compound, system, functional, valence angle ∠(O–H–Hf) [°], H···O distance to the nearest acceptor that the O–H bond points toward [Å], O···O separation in the O–H···O contact with the nearest acceptor that the bond faces [Å], O-H···O angle to the nearest acceptor that the O-H bond points toward [°]
m-HfO2, "H–In defect pair (H_i–In_Hf), charge 0, C1 symmetry, atom: the defect's H, with 1 O and 1 Hf as neighbours", r2SCAN meta-GGA, 65, 1.99, 2.62, 120